DFT results

r2SCAN meta-GGA run on amorphous mixed oxide of indium, gallium and zinc in the atomic proportions 3:2:1, O atom (bonded to 3 In; 2.95 Å from the defect) at an O vacancy with one H 2.8 Å away (charge -1; as H on metal; the missing O was bonded to 4 In; the metals nearest to the vacant site are In at 1.7 Å, In at 2.0 Å, In at 2.2 Å, In at 2.4 Å and Ga at 3.4 Å) (remark: not checked against measurements; a learned potential made the glass; it may ionize in a larger cell; metals trap two of the electrons, and in HSE06 such forms are almost never as stable as charge +1; without the cell's charged background, about 0.2 eV higher per unit of positive charge; with the core hole its sign may differ) finished: initial-state O 1s binding-energy shift (relative to its element's mean in the defect-free film) = -0.54 eV, initial-state O 1s binding-energy shift (relative to the same atom without the defect) = -0.18 eV
r2SCAN meta-GGA run on amorphous form of InGaZnO₄, O atom (bonded to 2 In, 1 Ga and 1 Zn; 3.46 Å from the defect) at an O vacancy with one H 4.2 Å away (charge -1; as H on metal; the missing O was bonded to 2 In, 1 Ga and 1 Zn; the metals nearest to the vacant site are In at 1.6 Å, In at 2.0 Å, Zn at 2.2 Å, Ga at 3.3 Å and Ga at 3.4 Å) (remark: not checked against measurements; a learned potential made the glass; metals trap two of the electrons, and in HSE06 such forms are almost never as stable as charge +1; without the cell's charged background, about 0.2 eV higher per unit of positive charge; with the core hole its sign may differ) finished: initial-state O 1s binding-energy shift (relative to its element's mean in the defect-free film) = -0.30 eV, initial-state O 1s binding-energy shift (relative to the same atom without the defect) = -0.24 eV
r2SCAN meta-GGA run on amorphous mixed oxide of indium, gallium and zinc in the atomic proportions 1:1:2, O atom (bonded to 1 In, 1 Ga and 1 Zn; 3.00 Å from the defect) at an O vacancy (charge +2; the missing O was bonded to 2 In and 1 Ga; nearest metals In at 2.3 Å, In at 2.3 Å, Ga at 3.2 Å, Ga at 3.3 Å and Ga at 3.3 Å) (remark: not checked against measurements; a learned potential made the glass; includes a lasting rearrangement of the glass; without the cell's charged background, about 0.2 eV higher per unit of positive charge; with the core hole its sign may differ) finished: initial-state O 1s binding-energy shift (relative to its element's mean in the defect-free film) = 0.41 eV, initial-state O 1s binding-energy shift (relative to the same atom without the defect) = 0.32 eV
r2SCAN meta-GGA run on amorphous mixed oxide of indium, gallium and zinc in the atomic proportions 1:1:4, O atom (bonded to 1 In and 3 Zn; 2.22 Å from the defect) at an O vacancy (charge +2; the missing O was bonded to 1 In, 1 Ga and 2 Zn; nearest metals Zn at 2.1 Å, Zn at 2.3 Å, Ga at 2.3 Å, In at 2.6 Å and Ga at 2.9 Å) (remark: not checked against measurements; a learned potential made the glass; without the cell's charged background, about 0.2 eV higher per unit of positive charge; with the core hole its sign may differ) finished: initial-state O 1s binding-energy shift (relative to its element's mean in the defect-free film) = 1.14 eV, initial-state O 1s binding-energy shift (relative to the same atom without the defect) = 0.89 eV
r2SCAN meta-GGA run on amorphous In-Zn oxide (In:Zn = 2:1), O atom (neighbours Zn at 2.06 Å (which has 4 O), In at 2.12 Å (5 O), In at 2.16 Å (5 O), In at 2.52 Å (6 O); 1.9 Å from the defect) at an O vacancy (charge +2; the missing O was bonded to 3 In; nearest metals In at 1.9 Å, In at 2.2 Å, In at 2.5 Å, In at 3.0 Å and In at 3.2 Å) (remark: not checked against measurements; a learned potential made the glass; without the cell's charged background, about 0.2 eV higher per unit of positive charge; with the core hole its sign may differ) finished: initial-state O 1s binding-energy shift (relative to its element's mean in the defect-free film) = 0.20 eV, initial-state O 1s binding-energy shift (relative to the same atom without the defect) = 0.34 eV
r2SCAN meta-GGA run on amorphous mixed oxide of indium, gallium and zinc in the atomic proportions 5:1:3, O atom (bonded to 2 In and 1 Ga; 3.10 Å from the defect) at an O vacancy holding one H (charge +1; as H on metal; the missing O was bonded to 4 In; nearest metals In at 2.0 Å, In at 2.0 Å, In at 2.3 Å, In at 3.6 Å and In at 3.6 Å) (remark: not checked against measurements; a learned potential made the glass; without the cell's charged background, about 0.2 eV higher per unit of positive charge; with the core hole its sign may differ) finished: initial-state O 1s binding-energy shift (relative to its element's mean in the defect-free film) = -0.31 eV, initial-state O 1s binding-energy shift (relative to the same atom without the defect) = 0.13 eV
r2SCAN meta-GGA run on amorphous gallium-zinc oxide (1:1 Ga:Zn), O atom (bonded to 1 Ga and 3 Zn; 2.65 Å from the defect) at an O vacancy holding one H (charge -1; as H on metal; the missing O was bonded to 2 Ga and 1 Zn; nearest metals Ga at 1.4 Å, Ga at 2.0 Å, Zn at 2.0 Å, Ga at 3.3 Å and Ga at 3.5 Å) (remark: not checked against measurements; a learned potential made the glass; metals trap two of the electrons; includes a lasting rearrangement of the glass; without the cell's charged background, about 0.2 eV higher per unit of positive charge; with the core hole its sign may differ) finished: initial-state O 1s binding-energy shift (relative to its element's mean in the defect-free film) = 0.53 eV, initial-state O 1s binding-energy shift (relative to the same atom without the defect) = -0.04 eV
r2SCAN meta-GGA run on amorphous indium-gallium oxide (1:5 In:Ga), O atom (bonded to 3 Ga; 2.07 Å from the defect) at interstitial H (charge +1; as a hydroxyl; nearest metals Ga at 2.3 Å, Ga at 2.5 Å, Ga at 2.5 Å, Ga at 2.7 Å and Ga at 3.2 Å) (remark: not checked against measurements; a learned potential made the glass; without the cell's charged background, about 0.2 eV higher per unit of positive charge; with the core hole its sign may differ) finished: initial-state O 1s binding-energy shift (relative to its element's mean in the defect-free film) = 0.15 eV, initial-state O 1s binding-energy shift (relative to the same atom without the defect) = 0.29 eV